Simulation summary

Nb2VN3 (Pmn21), (100) surface, 7.3 Å film / DFT (PBE) / ⟨dNN⟩: 2.069 Å / film thickness measured between the outermost atomic centers: 5.768 Å / shortest interatomic distance d_min: 1.940 Å